{"compound": "Zr5Fe4Pd", "space_group": "P4/mmm, No. 123", "method": "r2SCAN", "Zr 4d orbital occupancy per atom": 3.1, "zirconium 4d band centre (filled states only, Fermi level at zero) [eV]": -2.14, "Fe 3d orbital occupancy per atom": 6.8, "iron 3d band centre (filled states only, Fermi level at zero) [eV]": -1.84, "Pd 4d orbital occupancy per atom": 9.2, "palladium 4d band centre (filled states only, Fermi level at zero) [eV]": -3.82}
{"compound": "Ca8Cu2Al", "space_group": "C2/m, No. 12", "method": "r2SCAN", "Cu 3d orbital occupancy per atom": 9.9, "copper 3d band centre (filled states only, Fermi level at zero) [eV]": -2.97, "Al 3p orbital occupancy per atom": 3.7, "aluminum 3p band centre (filled states only, Fermi level at zero) [eV]": -1.11}
{"compound": "Y2ZrCu4Si4", "space_group": "Immm, No. 71", "method": "r2SCAN", "Y 4d orbital occupancy per atom": 2.4, "yttrium 4d band centre (filled states only, Fermi level at zero) [eV]": -3.12, "Zr 4d orbital occupancy per atom": 3.1, "zirconium 4d band centre (filled states only, Fermi level at zero) [eV]": -2.42, "Cu 3d orbital occupancy per atom": 9.7, "copper 3d band centre (filled states only, Fermi level at zero) [eV]": -3.79}
{"compound": "CeMgInBr6", "space_group": "P-31c, No. 163", "method": "r2SCAN+U", "Ce 5d orbital occupancy per atom": 1.6, "Ce 4f orbital occupancy per atom": 1.2, "DOS-weighted average of E − E_VBM over occupied Ce 4f states [eV]": -0.17, "In 5s orbital occupancy per atom": 2.0, "DOS-weighted average of E − E_VBM over occupied In 5s states [eV]": -2.31, "In 5p orbital occupancy per atom": 0.7}